Computed values

r2SCAN predicts that In6 La1 Y1 [P4/mmm, No. 123] has a phonon-limited resistivity at 300 K along the most conductive direction (r2SCAN, with any spin-orbit correction) of 16.92 μΩ cm and an electron–phonon resistivity ρe-ph at 300 K times mass density of 125.5 μΩ cm g/cm³. r2SCAN gives MAX-phase V₂GeC a phonon-limited resistivity at 300 K along the most conductive direction (r2SCAN, with any spin-orbit correction) of 28.09 μΩ cm. r2SCAN gives B2 NiSi a phonon-limited resistivity at 300 K along the most conductive direction (r2SCAN, with any spin-orbit correction) of 19.46 μΩ cm. r2SCAN predicts that Si1 Ti5 [R32, No. 155] has a phonon-limited resistivity at 300 K along the most conductive direction (r2SCAN, with any spin-orbit correction) of 69.83 μΩ cm. r2SCAN predicts that Rh3 Ru5 [Pmm2, No. 25] has a phonon-limited resistivity at 300 K along the most conductive direction (r2SCAN, with any spin-orbit correction) of 10.09 μΩ cm. r2SCAN predicts that LaPdO3 [Pnma] has a phonon-limited resistivity at 300 K along the most conductive direction (r2SCAN, with any spin-orbit correction) of 106.96 μΩ cm. r2SCAN predicts that In1 Mo1 Zr2 [P4/mmm, No. 123] has a phonon-limited resistivity at 300 K along the most conductive direction (r2SCAN, with any spin-orbit correction) of 30.25 μΩ cm. r2SCAN predicts that Al2Ti5N3 [R-3m] has a phonon-limited resistivity at 300 K along the most conductive direction (r2SCAN, with any spin-orbit correction) of 35.61 μΩ cm. r2SCAN gives Y2InGa2 [P4/mbm] (spin-orbit: if heavy) a phonon-limited resistivity at 300 K along the most conductive direction (r2SCAN, with any spin-orbit correction) of 48.44 μΩ cm, a r2SCAN electrical resistivity anisotropy ratio (max/min, including any SOC correction) of 1.02, an electrical resistivity due to phonon scattering at 77 K in the Ziman approximation, using r2SCAN with any correction for spin-orbit interaction of 8.07 μΩ cm, a (1/ρ)(dρ/dT) of the phonon-limited resistivity at 300 K in r2SCAN with any SOC correction of 0.357 % per K, a Drude relaxation time at 300 K (r2SCAN, with any spin-orbit correction) of 8.4 fs and a r2SCAN plasma frequency of 3.46 eV. r2SCAN predicts that CaCu3Zn2 [Cmmm] (spin-orbit: if heavy) has a phonon-limited resistivity at 300 K along the most conductive direction (r2SCAN, with any spin-orbit correction) of 6.22 μΩ cm, a r2SCAN electrical resistivity anisotropy ratio (max/min, including any SOC correction) of 1.72, an electrical resistivity due to phonon scattering at 77 K in the Ziman approximation, using r2SCAN with any correction for spin-orbit interaction of 1.47 μΩ cm, a (1/ρ)(dρ/dT) of the phonon-limited resistivity at 300 K in r2SCAN with any SOC correction of 0.355 % per K, a Drude relaxation time at 300 K (r2SCAN, with any spin-orbit correction) of 11.4 fs and a Drude plasma energy at the r2SCAN level, with any correction for the spin-orbit interaction of 7.16 eV. r2SCAN predicts that rock-salt TiN [Fm-3m, No. 225] (spin-orbit: if heavy) has a phonon-limited resistivity at 300 K along the most conductive direction (r2SCAN, with any spin-orbit correction) of 16.48 μΩ cm, a r2SCAN electrical resistivity anisotropy ratio (max/min, including any SOC correction) of 1.00, an electrical resistivity due to phonon scattering at 77 K in the Ziman approximation, using r2SCAN with any correction for spin-orbit interaction of 1.19 μΩ cm, a (1/ρ)(dρ/dT) of the phonon-limited resistivity at 300 K in r2SCAN with any SOC correction of 0.435 % per K, an electron momentum relaxation time at 300 K (Drude model) of 4.8 fs and a r2SCAN plasma frequency of 7.86 eV. Experimentally, it has a plasma energy of 7 eV. r2SCAN gives Si1 Ti2 [I4/mcm, No. 140] a phonon-limited resistivity at 300 K along the most conductive direction (r2SCAN, with any spin-orbit correction) of 17.09 μΩ cm. r2SCAN predicts that As1 Ge2 La4 [I-42d, No. 122] has a phonon-limited resistivity at 300 K along the most conductive direction (r2SCAN, with any spin-orbit correction) of 274.18 μΩ cm. r2SCAN predicts that orthorhombic RuB₂ has a phonon-limited resistivity at 300 K along the most conductive direction (r2SCAN, with any spin-orbit correction) of 23.02 μΩ cm. r2SCAN predicts that C3 N2 Nb1 Ti4 [R-3m, No. 166] has a phonon-limited resistivity at 300 K along the most conductive direction (r2SCAN, with any spin-orbit correction) of 15.94 μΩ cm. r2SCAN predicts that N1 S1 Sc2 [P6₃/mmc, No. 194] has a phonon-limited resistivity at 300 K along the most conductive direction (r2SCAN, with any spin-orbit correction) of 18.97 μΩ cm.